[r2SCAN+SOC] Nb5W3 (P4/mmm), neutral W-on-Nb antisite (site 2 of 3), 32-atom cell: density of states within about 0.4 eV of the Fermi level = 0.846 states/eV per atom
[mBEEF] WP (P-6m2): density of states within about 0.4 eV of the Fermi level = 0.377 states/eV per atom
[DFT-LDA] plutonium(II) hydride (Fm3̄m, cubic), neutral Cᵢ, supercell size: 24 atoms, chemical potential limit: H-rich (remark: not the ground state; doubtful: it includes the strain energy of another functional's geometry): formation energy = -0.13 eV
[GGA-PBEsol] In₄AlGa₃N₂As₆ (Cm, monoclinic): density of states within about 0.4 eV of the Fermi level = 0.070 states/eV per atom, energy of mixing from In2Al2NAs3 and In2Ga2NAs3 in the Pmm2 structure = 0.864 meV/atom